Simulation summary

CuSr$_{2}$P$_{2}$ (No. 12) by DFT (r2SCAN) -> ⟨q$_{Bader}$⟩(Sr) 1.40 e, ⟨q$_{Bader}$⟩(Cu) -0.07 e, ⟨q$_{Bader}$⟩(P) -1.36 e